Calculated properties

- Mo3ZrMgO12 (space group No. 33): r²SCAN+SOC spin splitting of the valence band 0.00 meV, CB spin splitting 0.00 meV
- RbFr2Br3 (space group No. 164): r²SCAN+SOC spin splitting of the valence band 0.00 meV, coefficient α of the SOC-induced valence-band spin splitting 0.00 eV Å, CB spin splitting 0.00 meV, conduction-band spin-splitting constant α 0.00 eV Å
- C4H7ONICl (space group No. 2): r²SCAN+SOC spin splitting of the valence band 0.00 meV, coefficient α of the SOC-induced valence-band spin splitting 0.00 eV Å, CB spin splitting 0.00 meV, conduction-band spin-splitting constant α 0.00 eV Å
- ZrCsF5 (space group No. 123): r²SCAN+SOC spin splitting of the valence band 0.00 meV, coefficient α of the SOC-induced valence-band spin splitting 0.00 eV Å, CB spin splitting 0.00 meV, conduction-band spin-splitting constant α 0.00 eV Å
- RbK2Tl3Br6 (space group C2/m): r²SCAN+SOC spin splitting of the valence band 0.00 meV, coefficient α of the SOC-induced valence-band spin splitting 0.00 eV Å, CB spin splitting 0.00 meV, conduction-band spin-splitting constant α 0.00 eV Å
- Tl2TeBr6 (space group No. 128): r²SCAN+SOC spin splitting of the valence band 0.00 meV, coefficient α of the SOC-induced valence-band spin splitting 0.00 eV Å, CB spin splitting 0.00 meV, conduction-band spin-splitting constant α 0.00 eV Å
- Na2RbAsO4 (space group No. 121): r²SCAN+SOC spin splitting of the valence band 0.00 meV, CB spin splitting 0.00 meV
- TaK3Se4 (space group No. 62): r²SCAN+SOC spin splitting of the valence band 0.00 meV, coefficient α of the SOC-induced valence-band spin splitting 0.00 eV Å, CB spin splitting 0.00 meV, conduction-band spin-splitting constant α 0.00 eV Å